According to GGA-PBEsol, Sr2HgO2Br2 (space group C2/m) has a calculated band gap E$_{g}$ of 3.27 eV.
According to LAK, Ca$_{4}$Ir$_{2}$Pt$_{2}$C$_{3}$N (space group Fmmm, No. 69) has a calculated band gap E$_{g}$ of 0.00 eV.
At the HISS+SOC level, Ba$_{4}$BiAsO$_{8}$ (space group Cmmm, No. 65) (+1.5% uniaxial strain along [100]) shows a calculated band gap E$_{g}$ of 2.91 eV.
At the r²SCAN level, monoclinic hafnium molybdate (space group C2/c, No. 15) (-1.5% uniaxial strain along [100]) shows a calculated band gap E$_{g}$ of 3.31 eV.